Calculated properties

Re2Rh2Ir (space group Cmcm) | r2SCAN | volume 14 Å³/atom